Computed values

- orthorhombic Cd1 O1 [Pnma], in the unit cell of HgO: DFT-LDA frequency of the highest optical mode at Γ in the computed cell 617.5 cm-1
- SrCaAg3In [Cm]: PET-OMat-S (machine-learned potential) frequency of the highest optical mode at Γ in the computed cell 158.5 cm-1, Sr2Ag3In–Ca2Ag3In mixing energy (Cm endmembers as reference) 3.639 meV per atom
- monoclinic Al2 S3 [Cc]: r²SCAN frequency of the highest optical mode at Γ in the computed cell 507.6 cm-1
- cubic BaTiO3 [Pm-3m]: PET-MAD-S 1.6 (machine-learned potential) frequency of the highest optical mode at Γ in the computed cell 732.4 cm-1
- NiPt3Al [Cm]: EAM (force field) frequency of the highest optical mode at Γ in the computed cell 295.4 cm-1, Ni4Al–Pt4Al mixing energy (I4/m endmembers as reference) -81.00 meV per atom
- monoclinic Ba1 O6 Sb1 Sc1 Sr1 [Cm]: SevenNet-l3i5 (machine-learned potential) frequency of the highest optical mode at Γ in the computed cell 727.1 cm-1
- BaCaSiS4 [P21/m]: PET-MAD-S 1.6 (machine-learned potential) frequency of the highest optical mode at Γ in the computed cell 553.0 cm-1
- tetragonal Cd3 Sn1 Zn2 [P4/mmm]: PET-OMAD-S (machine-learned potential) frequency of the highest optical mode at Γ in the computed cell 143.2 cm-1
- hexagonal Cl5 I1 Rb6 [P-62m]: r²SCAN frequency of the highest optical mode at Γ in the computed cell 134.9 cm-1, RbI–RbCl mixing energy (P63/mmc endmembers as reference) 14.96 meV per atom
- monoclinic Ga1 In1 Se2 [P21/m]: PET-OMAD-S (machine-learned potential) frequency of the highest optical mode at Γ in the computed cell 293.1 cm-1
- Cs4SnPbSb4 [I222]: PET-OMAD-S (machine-learned potential) frequency of the highest optical mode at Γ in the computed cell 172.4 cm-1, Cs2SnSb2–Cs2PbSb2 mixing energy (Ibam endmembers as reference) 1.223 meV per atom
- AgMnInS3 [P1], +2% biaxial strain in the (001) plane: r²SCAN frequency of the highest optical mode at Γ in the computed cell 333.0 cm-1, largest atomic spin magnetic moment 4.314 μB, strain energy per atom 4.731 meV per atom, avg. in-plane stress (+ = tension) 1.621 GPa